First-principles data

We ran r²SCAN+D4 on K2CsBr3(010) surface in Immm, orthorhombic (film 10.3 angstroms in thickness) and found that its ionisation energy is 6.06 eV.
When the (100) surface of Ti3Zn2Ga in Cmmm (5.9 Å film) is calculated with LDA, the calculated E_gap is 0.00 eV.
When AlMo2N in P6_3/mmc, hexagonal is calculated with LDA, the electronic DOS in a window of about ±0.4 eV centered on the Fermi energy is 0.691 states/eV per atom.
When Mo6Ag in Fmmm is calculated with PBEsol, the volume per atom is 15.5 A^3/atom.
We ran vdW-DF-cx on rhombohedral antimony telluride in R-3m, rhombohedral and found that its calculated energy separation between the highest filled and lowest empty states is 0.184 eV.
We ran r²SCAN+rVV10 on a manganese atom occupying a copper lattice site in delafossite copper gallium oxide in R-3m, rhombohedral (7.69% Mn-doped) and found that its total magnetic moment per cell is 4.074 μ_B and its maximum local spin moment is 3.626 μ_B.
We ran MEAM (force field) on MnFe2Co2 in Fmmm and found that its volume per atom is 11.6 A^3/atom.
We ran PBEsol on Ga5Co2Ba in Immm, orthorhombic and found that its volume per atom is 17.9 A^3/atom.
When V substituting for Ti (site 1 of 2) in TiAl3 in I4/mmm (25% V) is calculated with AM05, the electronic DOS in a window of about ±0.4 eV centered on the Fermi energy is 0.440 states/eV per atom.
When AuAgCs2F6 in I4/mmm, tetragonal is calculated with HSEsol, the calculated E_gap is 2.00 eV.
We ran LDA on a neutral F interstitial in Sc2Ga2AlN5 in R3m (40-atom cell) (remark: doubtful: the cell, or its vacuum, may be too small for this result) and found that its calculated largest spacing between adjacent energy levels near the Fermi level is 0.475 eV.
When Ga2Co(001) surface in Cmcm, orthorhombic (film 6.9 angstroms in thickness) is calculated with r2SCAN, the electronic DOS in a window of about ±0.2 eV centered on the Fermi energy is 0.647 states/eV per atom.